A Si atom (bonded to 3 Cl and Si, and to Ge of the surface) of intact adsorbed Si2Cl6 on uncovered (100) face of Si0.5Ge0.5, reconstructed into asymmetric dimers with primitive (2×2) periodicity (surface coverage 0.82 nm⁻²) was studied in r²SCAN+rVV10 (remark: one random arrangement of the alloy; at best metastable, as a reacted form is lower), where its minimum Si–Cl bond length equals 2.10 angstrom, its longest Si–Cl bond equals 2.20 angstrom, its d(Si–Si) equals 2.47 angstrom, its Si–Ge(surf) bond length equals 2.42 angstrom and its height relative to the topmost heavy atom of the surface before adsorption equals 1.7 angstrom. A Si atom (in Cl5Si2; bonded to 2 Cl and Si, and to O of the surface) of the adsorbed product of the step O-H* + Si2Cl6 → O-Si(SiCl3)Cl2* + HCl (SiCl3 = trichlorosilyl) on hydroxylated wurtzite ZnO(10-10) with 3.0 terminal OH, 3.0 bridging OH and 3.0 H2O per nm² (surface coverage 0.75 nm⁻²) was studied in r²SCAN+rVV10 (remark: the product may have lower forms), where its minimum Si–Cl bond length equals 2.05 angstrom, its longest Si–Cl bond equals 2.06 angstrom, its d(Si–Si) equals 2.33 angstrom, its Si–O(surf) bond length equals 1.59 angstrom and its height relative to the topmost heavy atom of the surface before adsorption equals 1.6 angstrom.